Computed values

Q: What does WC give for a (11-20)-oriented rhombohedral Zn2AsBr surface in R3m, No. 160 (6.1 Å film)?
A: The electron affinity χ is 3.87 eV.

Task: estimate the r²SCAN result for a (11-20)-oriented rhombohedral GaInAsSb surface in R3m, No. 160 (4.4 Å film).
Answer: electron affinity χ 3.64 eV

Q: What does GGA-PBE give for a two-dimensional structure of PbSnO2?
A: The electron affinity χ is 2.15 eV.

Task: estimate the r²SCAN result for a two-dimensional structure of Bi2Sb2Se3Te3 (remark: doubtful).
Answer: electron affinity χ 4.85 eV

Q: What does HSE give for a two-dimensional structure of tetragonal CuInTe2 (copper indium telluride) in P-4m2, No. 115 (3 layers)?
A: The electron affinity χ is 3.76 eV.

Q: What does rSCAN give for the (0001) surface plane of rhombohedral In2S3 (indium(III) sulfide) in R-3c, No. 167 (5.9 Å film)?
A: The electron affinity χ is 4.38 eV.

Q: What does rev-vdW-DF2 give for a (010)-oriented monoclinic Sn2Ge4Se3Te3 surface in Cm, No. 8 (12.5 Å film)?
A: The electron affinity χ is 4.30 eV.

Task: estimate the r²SCAN result for a (11-20)-oriented wurtzite gallium antimonide surface (12.8 Å film).
Answer: electron affinity χ 3.87 eV
As measured, GaSb (cubic, F-43m) has an electron affinity of 4.06 eV (300 K).

Task: estimate the r²SCAN+D3(BJ) result for a two-dimensional structure of monoclinic Sn2ZrS6 in C2/m, No. 12 (2 layers).
Answer: electron affinity χ 5.68 eV

Task: estimate the DFT-LDA result for a two-dimensional structure of 1T-hafnium diselenide in P-3m1, No. 164 (1 layer).
Answer: electron affinity χ 5.24 eV

Q: What does GGA-PBE give for a (11-20)-oriented rhombohedral Ga2PSb surface in R3m, No. 160 (4.1 Å film)?
A: The electron affinity χ is 3.75 eV.

Task: estimate the revPBE+D3 result for a sheet of Sb4S3Te3 in Cm (1 layer) (remark: doubtful).
Answer: electron affinity χ 4.71 eV

Q: What does r²SCAN+rVV10 give for a sheet of InGaSe2 in P63mc (3 layers) (remark: doubtful)?
A: The electron affinity χ is 4.22 eV.

Task: estimate the HSE06@PBE result for a sheet of PbBr2 in Cmce (3 layers).
Answer: electron affinity χ 4.03 eV

Q: What does HSE06@PBE give for the (010) surface of Mg3Zn2O5 in Immm (6.4 Å film)?
A: The electron affinity χ is 2.39 eV.

Task: estimate the DFT-LDA result for a (11-20)-oriented rhombohedral Ge2STe surface in R3m, No. 160 (10.0 Å film).
Answer: electron affinity χ 4.28 eV

Task: estimate the DFT-LDA result for a (001)-oriented rock-salt lithium bromide surface (10.8 Å film).
Answer: electron affinity χ 1.83 eV

Q: What does SCAN give for the (110) surface of orthorhombic tridymite (SiO2) in C2221 (13.2 Å film)?
A: The electron affinity χ is 4.82 eV.
In experiments on SiO2 (amorphous), the electron affinity is 0.9 eV (298 K).

Q: What does optB88-vdW give for the (101) surface of Bi2O2Se in I4/mmm (3.7 Å film)?
A: The electron affinity χ is 3.52 eV.

Q: What does GGA-PBEsol give for a (11-20)-oriented trigonal AlGaB2N4 surface in P3m1, No. 156 (4.3 Å film)?
A: The electron affinity χ is 3.45 eV.

Q: What does r²SCAN give for the (100) surface plane of orthorhombic Ag2S (silver sulphide) in Cmcm, No. 63 (7.0 Å film)?
A: The electron affinity χ is 4.05 eV.
Measurements on Ag2S (P21/c) find an electron affinity of 3.66 eV.

Q: What does vdW-DF-C09 give for the (010) surface plane of orthorhombic Ta2O5 (tantala) in Pmmn, No. 59 (13.0 Å film)?
A: The electron affinity χ is 4.60 eV.
As measured, Ta2O5 (phase not stated) has an electron affinity of 3.3 eV.

Q: What does r²SCAN+rVV10 give for the (110) surface of InGaS3 in C2/m (11.0 Å film)?
A: The electron affinity χ is 5.28 eV.

Q: What does GGA-PBEsol give for a (11-20)-oriented trigonal HfSiC2 surface in P3m1, No. 156 (8.4 Å film)?
A: The electron affinity χ is 2.65 eV.

Task: estimate the revTPSS result for the (11-20) surface of PbSb2O6-type CaSb2O6 in P-31m (10.5 Å film).
Answer: electron affinity χ 5.16 eV

Task: estimate the DFT-LDA result for a sheet of LaOBiS2 in P4/nmm (2 layers).
Answer: electron affinity χ 4.80 eV

Task: estimate the LAK result for a (110)-oriented slab of NaKH2 (about 10 Å thick ({100} on the underlying cubic axes), with Ag for the outermost K).
Answer: electron affinity χ 2.66 eV

Q: What does r²SCAN give for the (110) surface of BN in F-43m (19.1 Å film)?
A: The electron affinity χ is 3.80 eV.
In the lab, BN (cubic, F-43m) shows an electron affinity of -0.3 eV.

Q: What does PBEsol+D3 give for a (100)-oriented orthorhombic AlGa4Sb5 surface in Imm2, No. 44 (4.3 Å film)?
A: The electron affinity χ is 3.89 eV.

Q: What does GGA-PBEsol give for a (0001)-oriented beta-silicon nitride surface in P63/m, No. 176 (5.9 Å film)?
A: The electron affinity χ is 3.93 eV.
As measured, Si3N4 (amorphous) has an electron affinity of 2.1 eV.

Q: What does r²SCAN+D4 give for a sheet of As in Cmce (3 layers)?
A: The electron affinity χ is 4.12 eV.

Q: What does DFT-LDA give for a (010)-oriented monoclinic InScN2 surface in C2/m, No. 12 (6.5 Å film)?
A: The electron affinity χ is 4.41 eV.